hexagonal La2O3 in P-3m1, Ge on La's site next to Y on La's site, charge +1, atom: Ge with 4 O at 1.76 to 1.81 Å, part of the defect / r²SCAN ΔSCF (remark: such values missed their lab check) / ΔEB(Ge 2p) relative to Ge_La (q = +1): -0.06 eV / Ge 2p initial-state CLS vs. Ge_La (q = +1): -0.07 eV / final-state screening term in ΔEB(Ge 2p) relative to Ge_La(q = +1): 0.01 eV
epi-Si0.5Ge0.5 on (001) Si with no strain relaxation, Ge atom (bonded to 1 Si at 2.41 Å and 2 Ge at 2.46 to 2.52 Å; 2.1 Å from the defect's centre; 6.2 Å into the Si0.5Ge0.5 from the interface) at a Si vacancy (charge -1; spin moment 1 μB; 4.9 Å into the Si0.5Ge0.5 from the interface) in a stack / HSE06 ΔSCF (remark: atoms' shifts narrowly missed their lab check; one small model of the interface; the mean of any spin-split line) / Ge 2p core-level shift (CLS) from the mean binding energy inside the Si0.5Ge0.5 in the absence of the defect: -0.74 eV
diamond-cubic germanium in Fd-3m, substitutional platinum (Pt_Ge), at the measured lattice, charge 0, atom: Ge with 1 Pt at 2.39 Å and 3 Ge at 2.44 to 2.49 Å, 2.4 Å from the defect / PBEsol ΔSCF on r²SCAN geometries (remark: such values missed their lab check; the ground state's spin is unsure; one k-point can split like atoms by about 0.3 eV; less sure, as charge may have moved towards the hole) / Ge 2p core-level shift (CLS) referenced to the ideal bulk crystal: -0.19 eV
2H-aluminum nitride, boron–germanium defect pair (B_Al–Ge_Al), charge +1, atom: Ge with 4 N at 1.86 to 1.91 Å, part of the defect / r²SCAN ΔSCF (remark: such values missed their lab check) / ΔEB(Ge 2p) relative to Ge_Al (q = +1): -0.07 eV / Ge 2p initial-state CLS vs. Ge_Al (q = +1): -0.04 eV / final-state screening term in ΔEB(Ge 2p) relative to Ge_Al(q = +1): -0.03 eV